{"compound": "tetragonal CrNbO6Ta", "space_group": "P4_2nm", "method": "r2SCAN+U shifted to the HSE06 gap", "n(E ⊥ c) at 589 nm": 2.55, "refractive index at 589 nm for light polarized along c": 3.33}
{"compound": "NaHgReO4", "space_group": "Cmcm", "method": "r2SCAN+rVV10 shifted to the HSE06 gap", "n (E ∥ a, λ = 589 nm)": 2.02, "RI at 589 nm (along b)": 2.09, "refractive index at 589 nm for light polarized along c": 2.03}
{"compound": "Cs2VCl4F2", "space_group": "C2/m", "method": "r2SCAN+U+rVV10 shifted to the HSE06 gap", "refractive index at 589 nm nearly normal to the bc plane": 1.69, "RI at 589 nm (along b)": 1.78, "refractive index n for 589 nm light polarised at 5° to the c axis": 1.78}
{"compound": "orthorhombic KMnS3Sc", "space_group": "Cmcm", "method": "r2SCAN shifted to the HSE06 gap", "n (E ∥ a, λ = 589 nm)": 2.54, "RI at 589 nm (along b)": 2.22, "refractive index at 589 nm for light polarized along c": 2.59}
{"compound": "Y4Mo4O11", "space_group": "Pbam", "method": "r2SCAN+U shifted to the HSE06 gap", "n (E ∥ a, λ = 589 nm)": 2.75, "RI at 589 nm (along b)": 2.74, "refractive index at 589 nm for light polarized along c": 2.99}
{"compound": "CsCaPdF6", "space_group": "Imma", "method": "r2SCAN shifted to the HSE06 gap", "n (E ∥ a, λ = 589 nm)": 1.63, "RI at 589 nm (along b)": 1.91, "refractive index at 589 nm for light polarized along c": 1.65}
{"compound": "C4H4Ag2O4S", "space_group": "P21/c", "method": "r2SCAN+rVV10 shifted to the HSE06 gap", "principal refractive index at 589 nm (axis nearly normal to the ab plane)": 1.82, "RI at 589 nm (vibration direction 8° from a)": 1.97, "RI at 589 nm (along b)": 1.98}
{"compound": "monoclinic O15Rb2Si6Ti", "space_group": "Cc", "method": "r2SCAN shifted to the HSE06 gap", "RI at 589 nm (vibration direction 6° from a)": 1.61, "RI at 589 nm (along b)": 1.62, "principal refractive index at 589 nm (axis nearly normal to the ab plane)": 1.62}
{"compound": "monoclinic CaPS4Tl", "space_group": "P2_1/m", "method": "r2SCAN+rVV10 shifted to the HSE06 gap", "refractive index at 589 nm nearly normal to the bc plane": 2.38, "RI at 589 nm (along b)": 2.43, "refractive index n for 589 nm light polarised at 3° to the c axis": 2.47}
{"compound": "CsFe2Se3", "space_group": "Cmcm", "method": "r2SCAN+rVV10 shifted to the HSE06 gap", "n (E ∥ a, λ = 589 nm)": 3.16, "RI at 589 nm (along b)": 2.63, "refractive index at 589 nm for light polarized along c": 3.26}
{"compound": "C3H6BiI2NS2", "space_group": "C2/c", "method": "r2SCAN shifted to the HSE06 gap + spin-orbit coupling", "RI at 589 nm (along b)": 2.47, "RI at 589 nm (vibration direction 33° from a)": 2.48, "refractive index n for 589 nm light polarised at 30° to the c axis": 2.74}
{"compound": "orthorhombic Cr2IO8Pa", "space_group": "Cmmm", "method": "r2SCAN shifted to the HSE06 gap", "n (E ∥ a, λ = 589 nm)": 2.74, "RI at 589 nm (along b)": 2.45, "refractive index at 589 nm for light polarized along c": 2.63}